Computed values

amorphous InGaZnO₄ surface with 6.9 OH groups per nm², band of the Ga-O stretch of OH bonded to Ga (the higher in wavenumber of 2 such; one mode per cell) at the reacting site before the step O-H* + SiMe3(NMe2) → O-SiMe3* + HNMe2, slab model with a cell area of 1.2 nm²; rev-vdW-DF2 (remark: one small patch, and a learned potential made the glass); mean bond distance of the stretching bonds: 1.807 Å
bare Rh(111), band of the Co-C stretch of C bonded to Co, O and three Rh (mixed with the symmetric Rh-C stretch of C bonded to Co, O and three Rh; the higher in wavenumber of 2 such; one mode per cell) at the reacting site after the step CoCp(CO)2 → Co(C5H5)(CO)* + CO*, 1.0 nm² cell; DFT (PBEsol) (remark: the product may have lower forms); mean bond distance of the stretching bonds: 1.824 Å